Simulation summary

Within MS-B86bl, a 2D sheet of At3 In1 (#12) (1L) (remark: doubtful: it includes the strain energy of another functional's geometry) is found to have an E_form of -0.67 eV atom⁻¹.